DFT results

At the HSE level, P substituting for Bi in GeBi2Te4 (R-3m) (1 in 8) (remark: doubtful: it includes the strain energy of another functional's geometry) shows an energy of substitution of 1.25 eV.
According to r2SCAN+D3(BJ), N_O (site 8 of 9) in aluminum(III) oxide (Al2O3) (Pm) (substitution level 1/18) has an energy of substitution of 5.36 eV.